When cubic V12GeAs3 in Fm-3 is calculated with LDA (remark: doubtful: it includes the strain energy of another functional's geometry), the mixing enthalpy with respect to Pm-3n V3Ge and Pm-3n V3As is -1.836 meV/atom.